DFT results

bare C54-TiSi2(001), reaction HfCl4 → HfCl3* + Cl* at a full inhibitor layer of butanal (bound by butanal → C4H7O* + H*; 3.8 per nm²), less one molecule per cell,, 1.57 nm² cell, gas at 10 Pa by transition-state theory on r2SCAN+rVV10 (remark: not checked against measurements; other bonds change too; the inhibitors move aside, over an unknown barrier; the product can fall back, so it assumes a further step that takes 1 s; the slab has a lower form; with estimated vibrations) -> log10 of the site-normalised net rate (s⁻¹) at 150 °C, parallel reactions not considered 4.1, log10 of the site-normalised net rate (s⁻¹) at 250 °C, parallel reactions not considered 3.8, log10 of the site-normalised net rate (s⁻¹) at 350 °C, parallel reactions not considered 2.8
non-polar orthorhombic (Pbcn) HfO2 with Si on 12.5% of the cation sites, with the dopants filling adjacent cation planes in turn, normal to the polar phase's a axis, stress-free, Hf28Si4O64 cell by r2SCAN+rVV10 -> effective coordination number (ECN) of Si 5.2, d_mean(Si), bond length 1.782 Å, effective coordination number (ECN) of Hf 5.8, d_mean(Hf), bond length 2.077 Å, effective coordination number (ECN) of O 2.7, d_mean(O), bond length 2.014 Å
Si(001)-(2×1) with no spectator adsorbates around the reaction site, reaction PHC(CH3)3* → PH* + H* + CH2C(CH3)2(g) (β-hydride elimination; the group's β H atom goes to a surface Si atom that is three or more bonds from its site) at the two atoms of one dimer (Si-PHC(CH3)3 and Si-H), 2.36 nm² surface cell by r2SCAN+rVV10 (remark: the surface rearranged as it relaxed) -> ΔZPE‡ -0.15 eV, zero-point vibrational energy (ZPVE) correction to the reaction energy for forming the separated products -0.17 eV
amorphous In-Ga-Zn oxide (In:Ga:Zn = 3:2:1), In atom (neighbours O at 2.08, 2.14, 2.16, 2.16 and 2.25 Å; nearest metal Zn at 3.07 Å; 4.17 Å from the defect) at an O vacancy holding one H (charge 0; as H on metal; the missing O was bonded to 1 In, 1 Ga and 1 Zn; nearest metals Zn at 1.9 Å, Ga at 1.9 Å, In at 2.2 Å, Ga at 3.3 Å and Ga at 3.8 Å) by HSE06 on r2SCAN geometries (remark: a learned potential made the glass; this form is never the stable one in HSE06) -> s-orbital spin population in the atom's PAW sphere 0.004 electrons, p spin population ρ_p inside the atom's PAW sphere 0.002 electrons, local d spin magnetization in the PAW sphere 0.001 electrons
isolated Fe atom on substrate-free 1T-HfSe₂ single layer with a cross-layer Se vacancy pair on nearest-neighbour top and bottom sites by rev-vdW-DF2 on r2SCAN+rVV10 geometries (remark: the same calculation in r2SCAN+rVV10 missed its lab check; the empty opening is metastable) -> E_sheet + E_free atom − E_sheet+atom at the most stable site 4.21 eV, energy of the transition state for crossing the sheet, with the free atom as zero -3.32 eV, energy at the most stable site relative to an adatom on the pristine sheet -0.54 eV, energy of the penetration transition state referenced to the adatom on the pristine sheet 0.35 eV
alpha-quartz silicon(IV) oxide, Sn–O defect pair (Sn_Si–Oᵢ), charge 0, atom: O with 1 O at 1.52 Å, 1 Si at 1.66 Å and 1 Sn at 2.39 Å, bonded to the defect's own O by r2SCAN -> ground-state partial charge on oxygen from Bader analysis -0.86 e, Bader charge difference Δq of O (defective minus pristine crystal) 0.76 e
SnO2 (P42/mnm) with Nb on 2.08% of the Sn sites (5.7×10²⁰ cm⁻³), periodic array of neutral dopants, at the undoped r2SCAN lattice, site symmetry mmm by r2SCAN (remark: not checked against measurements) -> average Nb nearest-neighbor distance 1.999 Å, shortest bond length around Nb 1.996 Å, longest bond distance from Nb to its first coordination shell 2.005 Å, displacement of the Nb atom from its ideal lattice site 0.00 Å, average first-shell distance around the replaced atom in the undoped lattice 2.064 Å
rhombohedral dibismuth tritelluride (space group No. 166), As incorporated on the Te sublattice (AsTe), 6c site, 3 Bi and 2 Te neighbors at an average distance of 3.36 Å by DD-RSH-CAM + a hydrogenic model with r2SCAN's band mass (remark: spin-orbit coupling matters here, and is left out; this method missed its lab check) -> ε(0/-) − E_v 0.00 eV, E_c − ε(0/-) 0.70 eV
gas-phase ligand-exchange reaction SnCl₄ + SiH₃N(CH₃)₂ → Sn(N(CH₃)₂)Cl₃ + SiH₃Cl by CCSD(T)//ωB97X-D3(BJ) (remark: not checked against measurements; its basis overbinds saddles with such heavy atoms, so the barrier is probably too low) -> H(TS) − H(separated reactants) at 298 K on the singlet (S = 0) surface 22.4 kJ/mol
the gas-phase ion-pair formation e⁻ + Co(CO)3(NO) → Co(CO)2(NO)⁻ + CO⁺ + e⁻ by PBE0-D3(BJ)//ωB97X-D3(BJ) (remark: not checked against measurements) -> thermochemical threshold at 0 K 13.66 eV
body-centered cubic columbium, Ge–vacancy defect pair (GeNb–VNb), at the energy minimum of the migration path by RPBE (remark: the same calculation in PBEsol missed its lab check) -> lowest eigenvalue of the elastic dipole tensor (positive for lattice expansion) -12.7 eV, second-largest principal component of the elastic dipole tensor (positive if the defect expands the lattice) -12.7 eV, largest principal value of the elastic dipole tensor (positive for lattice expansion) -10.2 eV
TiO₂ in its rutile form, commensurately strained (111) thin film on RuO₂, film space group Cm, ideal rutile frame with b ≥ a by LDA (remark: the same calculation in PBEsol on the r2SCAN+rVV10 structure missed its lab check; its symmetry isn't settled) -> ε_∞,aa 7.40, high-frequency dielectric constant along b 7.40, c-axis electronic dielectric constant 8.65
amorphous In-Ga-Zn oxide (In:Ga:Zn = 1:4:1), O atom (bonded to 1 In and 2 Ga at 1.83 to 2.27 Å), defect-free, quenched sample 1 by r2SCAN (remark: such values missed their lab check; a learned potential made the glass) -> oxygen-17 quadrupolar coupling C_Q 5.12 MHz, EFG asymmetry parameter η 0.70
CHCHCHCHCCHC* + O* -> CHCCHCHCCHC* + OH* on Ru (101̄1) by rev-vdW-DF2 (remark: not checked against measurements) -> reaction energy with each species adsorbed separately 0.18 eV
the gas-phase reaction ReO3Me → ReO2Me + O by ωB97M(2)//PBE0-D3(BJ) (remark: not checked against measurements; a ground state's spin is unsure) -> reaction enthalpy for bond cleavage at 298 K 640.1 kJ/mol
amorphous 3:1:2 indium-gallium-zinc oxide, 24 Zn atoms, melt-quench model no. 1, without defects by r2SCAN with semicore states (remark: such values missed their lab check; a learned potential made the glass) -> site-averaged absolute value of C_Q for ⁶⁷Zn (all Zn sites) 19.6 MHz, mean absolute ⁶⁷Zn quadrupolar coupling constant C_Q over the 21 sites coordinated by 4 O atoms 19.7 MHz, mean absolute ⁶⁷Zn quadrupolar coupling constant C_Q over the 3 sites coordinated by 5 O atoms 19.2 MHz
a free-standing (101) film of 5 cation layers cut from anatase (I41/amd) TiO2, bare by HSE06 on r2SCAN+rVV10 geometries (remark: not checked against measurements; these methods wrongly put other TiO2 phases below rutile) -> relative energy with respect to the bulk rutile phase (P42/mnm) 52.5 meV per cation, bulk energy of the corresponding polymorph with respect to rutile (P42/mnm) -91.7 meV per cation
transition state for WF₆ + SiH₃OH → W(OSiH₃)F₅ + HF in the gas phase, singlet path; second reactant: a molecular model of a lone silanol, in its smallest model; surface modeled: silica by ωB97X-D3(BJ) -> r_H–F (forming bond) 1.08 Å, BO_Mayer(H–F) of the forming bond 0.59
clean TiN(100), RuO4 adsorbed on a full inhibitor layer of ethanol (bound by EtOH → C2H5O* + ½ H2; 6.7 per nm²), less one molecule per cell,, cell footprint 1.78 nm², gas pressure set to 10 Pa by transition-state theory on rev-vdW-DF2//r2SCAN+rVV10 (remark: not checked against measurements; with estimated vibrations) -> lg θ_eq for molecular adsorption at 250 °C, with no reactions considered 0.0
wurtzite AlN alloyed with Hf at 4.17% of the metal sites and C at 4.17% of the non-metal sites, 0 GPa, Al₄₆Hf₂C₂N₄₆ quasirandom supercell, single configuration by r2SCAN+rVV10 -> Bader charge of Al (average) 2.50 e, Bader charge of Hf (average) 2.36 e, Bader charge of N (average) -2.47 e, Bader charge of C (average) -3.03 e
otherwise H-covered Si(110), reaction Ge2H6(g) → GeH3* + GeH3* (dissociative adsorption; GeH3 goes to the Si atom and GeH3 to the Ge atom) at two bonded surface atoms (bare Si and bare Ge), 1.25 nm² cell by transition-state theory on rev-vdW-DF2//r2SCAN+rVV10 (remark: r2SCAN+rVV10 missed its lab check on barriers) -> common logarithm of the barrier-crossing frequency per free site, in s⁻¹, from the gas at 1 Torr and 400 °C 1.0, common logarithm of the barrier-crossing frequency per free site, in s⁻¹, from the gas at 1 Torr and 600 °C 1.1, common logarithm of the barrier-crossing frequency per free site, in s⁻¹, from the gas at 1 Torr and 800 °C 1.3, common logarithm of the barrier-crossing frequency per free site, in s⁻¹, from the gas at 1 Torr and 1000 °C 1.4, common logarithm of the rate constant in s⁻¹ for the adsorbed reactant to cross the barrier at 400 °C 9.0, common logarithm of the rate constant in s⁻¹ for the adsorbed reactant to cross the barrier at 600 °C 9.8
Ti at the Σ3 (112)[1-10] symmetric tilt grain boundary (coherent twin) in bcc Mo, 1.37 solute atoms per nm² by RPBE (remark: the same calculation in r2SCAN missed its lab check; the solute's site lies off the boundary plane) -> E_seg at the most stable site (reference: most stable site in bulk Mo, negative = bound) 0.13 eV
a-Si₃N₄ (4.3 F nm⁻², 4.3 NH nm⁻²), etch step (*N)3SiF + HF(g) → (*N)2SiF2 + *NH (HF breaking the Si-N back bond), Si site, starting coordination 1 F (1.58 Å) + 3 N (1.73, 1.77, 1.80 Å), rupture of the 1.80 Å bond, lateral cell area 1.16 nm² by transition-state theory on HSE06-D3(BJ)//r2SCAN+rVV10 (remark: r2SCAN+rVV10 missed its lab check on barriers; its edge-sharing tetrahedra may be unusually reactive; one patch of a glass that a learned potential made; one site of one small amorphous model; the surface is metastable, as it has a lower form) -> log10 of the elementary-step rate per free surface site in s⁻¹ from the gas at p = 1 Torr and T = 25 °C -8.5, log10 of the elementary-step rate per free surface site in s⁻¹ from the gas at p = 1 Torr and T = 250 °C -3.8, log10 of the elementary-step rate per free surface site in s⁻¹ from the gas at p = 1 Torr and T = 600 °C -1.3, log10 of the rate constant in s⁻¹ for passage from the adsorbed state through the TS at 25 °C -6.1, log10 of the rate constant in s⁻¹ for passage from the adsorbed state through the TS at 250 °C 1.6, log10 of the rate constant in s⁻¹ for passage from the adsorbed state through the TS at 600 °C 5.6
transition state of the gas-phase reaction Al(CH3)3 + Si(OH)3(Si(OH)3) → Al(Si(OH)3)(CH3)2 + Si(OH)3(CH3), singlet path, step 2 of 2; second reactant: a molecular model of an oxygen vacancy, which is an Si-Si bond; surface modeled: silica by ωB97X-D3(BJ) (remark: another of the model's groups binds in the highest saddle, which may lie too low) -> Al–C distance (bond broken in the reaction) 4.76 Å, Mayer bond order of the Al–C bond broken in the reaction 0.00, interatomic distance for the Si–Si bond that undergoes cleavage 2.49 Å, bond order (Mayer) of the cleaving Si–Si bond 0.82, Al–Si distance (bond formed in the reaction) 3.21 Å, Al-Si Mayer bond order (bond formed by the reaction) 0.04
gas-phase dissociation ZrCl2(NEt2)⁺ (rearranged) → ZrCl(NEt2)⁺ (rearranged) + Cl by ωB97M-V//ωB97X-D3(BJ) (remark: not checked against measurements) -> dissociation energy D_0 4.68 eV
gaseous WOCl3⁺, singlet, cation of: trichlorooxotungsten by ωB97X-D3(BJ) -> d(W–O) 1.654 Å, W–Cl distance (center to ligand) 2.179 Å, minimum bond angle θ(Cl–W–Cl) 111 deg, maximum Cl–W–Cl valence angle 112 deg, Cl-W-O bond angle 107 deg
wurtzite-type GaN with gadolinium substituted on 8.33% of the cation sites, 0 GPa, Ga₄₄Gd₄N₄₈ quasirandom supercell, single configuration by r2SCAN+rVV10 (remark: not checked against measurements) -> longitudinal acoustic velocity along c (open circuit) 7.36 km/s
Ni5Al3 (space group Cmmm), Ni vacancy, the 4h Ni site, with the a axis shorter than b by r2SCAN + dilute-defect thermodynamics (remark: not checked against measurements) -> low-T effective defect formation energy, E_f^eff, for the on-stoichiometry crystal 1.09 eV
Hf(N(CH3)2)3(NH3) adsorbed on Hf/N-terminated HfN(100) by rev-vdW-DF2 (remark: the program warned about an electronic state) -> adsorbate net charge from Bader charge analysis -0.51 e, adsorption-induced work function change at a coverage of one adsorbate per 1.54 nm² -0.80 eV, highest adsorbate normal-mode frequency (harmonic approximation) 3414 1/cm
amorphous WO3 with 4.1 OH per nm² (a model of tungsten's native oxide), reaction O-H* + Ru(EtCp)(NC4H4) → O-Ru(EtCp)* + pyrrole (Ru(EtCp)(NC4H4) = (ethylcyclopentadienyl)(pyrrolyl)ruthenium), 1.46 nm² cell, gas at 10 Pa by transition-state theory on r2SCAN+rVV10 (remark: not checked against measurements; one patch of a glass that a learned potential made) -> Arrhenius-form activation energy for release of the gaseous product from the surface at 250 °C 0.78 eV, log10 A (s⁻¹) for desorption of the gaseous product at 250 °C 17.7, log10 k in s⁻¹ for the product desorption step at 250 °C 10.1
hafnon (hafnium(IV) silicate), vacant O site (VO), charge -3, spin 1/2, about Cs symmetry, nucleus: Hf with 7 O at 2.09 to 2.38 Å and 1 Hf at 3.06 Å, 3.06 Å from the atom with the most spin by PBEsol on HSE06 geometries (remark: hardly checked against measurements for such a metal; the state is in doubt; the orbital term is left out, and may be large; the isotropic part lacks core polarization) -> isotropic hyperfine coupling constant of ¹⁷⁷Hf -14.6 MHz, b(¹⁷⁷Hf) in A∥ = a + 2b -2.63 MHz
borophosphosilicate glass (Si₂₈B₆P₄O₇₅, B:P:Si = 3:2:14), reaction P=O + H2O → P(OH)-OH of one molecule with one P=O bond, at one 1.45 Å bond picked as typical, with the attacked P bonded to O at 1.45, O at 1.57, O at 1.57 and O at 1.58 Å, and the double bond's O to P at 1.45 Å, the 1st of 2 such, at the transition state by r2SCAN+rVV10 (remark: the glass is a bond-switching model) -> imaginary normal-mode frequency with the remainder of the glass matrix immobilized 1142 1/cm, distance from the attacked P to the double bond's O 1.54 Å, d(P–O) between the attacked atom and the O from the molecule 1.95 Å, O(molecule)–H(transferred) distance 1.20 Å, distance from the double bond's O to the transferred H 1.23 Å